Simulation summary

Zr₃Ge₂SiN₈ in Imm2, neutral Si self-interstitial (Siᵢ), pure-element reservoirs, 28-atom supercell by SCAN (remark: doubtful: it includes the strain energy of another functional's geometry) => formation energy -1.14 eV
niobium indium sulfide (Nb₆InS₈) in P3, neutral S self-interstitial (Sᵢ), pure-element reservoirs, 30-atom supercell by r2SCAN+SOC (remark: doubtful: it includes the strain energy of another functional's geometry) => formation energy 0.51 eV
intermetallic Zr₂Sn in I4/mcm, neutral vacancy on the Sn sublattice (V_Sn), zirconium-rich, 24 atoms/cell by DFT (PBEsol) => formation energy 1.54 eV
Sc2Ru4GaAl in P4/mmm, neutral Sc vacancy (site 2 of 2), 32-atom cell, from the pure elements by PET-OMat-S (machine-learned potential) => formation energy 2.00 eV